DFT results

We ran r²SCAN+rVV10 on the reaction AsH2* → AsH* + H* (decomposition of an adsorbed fragment; the group's H moves to a surface Ge atom that is three or more bonds from its site, and its As atom bonds to a surface Ge atom that is two bonds from its site) at the two atoms of one dimer (Ge-AsH2 and Ge-H) on otherwise clean Si(001)-2×1, with its top layer of Ge (2.36 nm² cell) (remark: other bonds change too; the saddle covers only part of the step) and found that its zero-point correction to the activation barrier is -0.10 eV.
When the reaction O-Ru(C5H5)(CO)2* + H2O → O-Ru(OH)(CO)2* + CpH (co-reactant's ligand exchange; following O-H* + RuCpEt(CO)2 → O-Ru(C5H5)(CO)2* + C2H6; the grafted Ru is bonded to one O of the surface) on α-cristobalite SiO2(101) with 4.9 single silanols per nm² (1.63 nm² cell) is calculated with r²SCAN+rVV10, the zero-point energy correction to the activation energy from the adsorbed state is -0.16 eV, the change in the transition-state energy on including ZPE, versus separated reactants is -0.04 eV, the zero-point vibrational energy (ZPVE) correction to the adsorption energy of the reactant before it reacts is 0.12 eV and the ZPE correction to the reaction energy, separated reactants → separated products is 0.00 eV.
We ran r²SCAN+rVV10 on the etch step (*Si)SiF3 + H2O(g) → *SiH + SiF3(OH)(g) (H2O breaking the last Si-Si back bond; once the site has reacted with 2 HF) on Si(110):H (1 H per top Si) (simulation box with 1.25 nm² in-plane area) and found that its ZPE correction to the activation energy from the adsorbed state is 0.03 eV, its transition-state ZPVE relative to that of the separated reactants is 0.06 eV and its zero-point vibrational energy (ZPVE) correction to the pre-reaction adsorption energy is 0.03 eV.